Computed values

Calculations on a (110) surface slab of Ti<sub>4</sub>AlSb (around 10 Å in thickness, indices relative to the ordered structure's axes) with DFT (PBEsol) yield a lattice constant a of 5.069 Å, a lattice constant b of 6.167 Å, a mean distance to the nearest neighbour of 2.713 Å and a height between the outermost atoms of 8.702 Å.

Calculations on Hf substituting for Hg in Cu2HgSiS4 in Pmn21 (1 in 4) with r2SCAN+D3(BJ)-ATM (remark: doubtful: it includes the strain energy of another functional's geometry) yield a substitution energy of -1.39 eV.

Calculations on a (010)-oriented surface of Na<sub>2</sub>CuF<sub>4</sub> in P2<sub>1</sub>/c, no. 14 (thickness t = 9.2 Å) with DFT (PBEsol) yield a net magnetic moment of 0.14 μB/atom.

Calculations on a (001)-oriented surface of Sn<sub>4</sub>OF<sub>6</sub> in P2<sub>1</sub>2<sub>1</sub>2<sub>1</sub>, no. 19 (thickness t = 8.0 Å) with DFT (r2SCAN) yield an ionization energy of 6.04 eV.

With hybrid DFT (HSE06), we obtain for Pd<sub>3</sub>PtCu<sub>4</sub> in Im-3m, no. 229 (remark: doubtful: it includes the strain energy of another functional's geometry) an energy of mixing from PdCu and PtCu in the Pm-3m structure of -5.279 meV/atom.

Calculations on a substitutional silver impurity at the gold site (Ag<sub>Au</sub>) (8-fold site) in Sr<sub>3</sub>Au<sub>3</sub>Al<sub>2</sub> in P2<sub>1</sub>/m, no. 11 (1-in-12 replacement) with MS-PBEl (remark: doubtful: it includes the strain energy of another functional's geometry) yield a substitution energy of 1.03 eV.

With r2SCAN+SOC, we obtain for a (11-20)-oriented surface of NiAs-type CoSb (thickness t = 3.8 Å) a net magnetic moment of 0.39 μB/atom.

Calculations on a (010)-oriented surface of CsRbPdSe<sub>2</sub> in Imm2, no. 44 (thickness t = 15.2 Å) with hybrid DFT (HSE06) yield an electron affinity of 3.05 eV.

With DFT (r2SCAN), we obtain for AgAuSnS<sub>2</sub>Te in Cc, no. 9 (remark: doubtful: it includes the strain energy of another functional's geometry) a formation energy of -0.20 eV/atom.

Calculations on C substituting for N in H6PNO4 in I-42d (1 in 4) with DFT (r2SCAN) yield a net spin moment of the cell of 1.001 μB and a largest spin moment on one atom of 0.217 μB.

With DFT-LDA, we obtain for a (11-20)-oriented surface of SnGeSeTe in R3m, no. 160 (thickness t = 10.5 Å) an ionization energy of 4.94 eV.

Calculations on CdHg<sub>2</sub>S<sub>3</sub> in Cc, no. 9 with DFT (PBEsol) yield a formation energy of -0.35 eV/atom.

Calculations on a substitutional molybdenum impurity at the titanium site (Mo<sub>Ti</sub>) in TiIr<sub>3</sub> in P6<sub>3</sub>/mmc, no. 194 (1-in-6 replacement) with AM05 yield a density of states within about 0.4 eV of the Fermi level of 0.762 states/eV per atom.

With r2SCAN+D3(BJ), we obtain for a free-standing 2D crystal of InSe<sub>2</sub> in C2/m, no. 12 (2L) an ionization energy of 5.86 eV.

With optB88-vdW, we obtain for a free-standing 2D crystal of Hf<sub>2</sub>S<sub>3</sub>Se in Pm, no. 6 (layer number N = 1) a hole mass (harmonic mean over directions) of 0.234 m_e.

With DFT (PBEsol), we obtain for a (110)-oriented surface of ScTiPd<sub>2</sub> in P4/mmm, no. 123 (thickness t = 4.5 Å) (remark: doubtful) a density of states within about 0.2 eV of the Fermi level of 1.135 states/eV per atom.